compound, space group, system, theory, remark, result
TiSi (titanium monosilicide), Cmmm, "(010) face, film thickness 8.2 Å", MACE-MPA-0 (machine-learned potential), -, surface energy 1.23 J m-2
TiBrCl, P4/nmm, "neutral antisite titanium on the bromine sublattice (TiBr), calculated in a cell of 24 atoms", RPBE, doubtful, net spin magnetization integrated over the cell 15 μB; maximum site-projected spin moment 1.825 μB
rutile-type manganese(II) fluoride, -, "iron replacing manganese (FeMn), site fraction 1/8", r2SCAN+rVV10, -, net spin magnetization integrated over the cell 1 μB; maximum site-projected spin moment 4.601 μB
MoTa, Cmmm, "niobium replacing molybdenum (NbMo), 25% Nb substitution", PBEsol, -, lattice constant a 3.219 angstrom; lattice parameter b 4.643 angstrom; unit-cell edge length c 4.456 angstrom; mean distance between the dopant and its 8 nearest neighbours 2.787 angstrom; relative change in volume per atom 1.743 %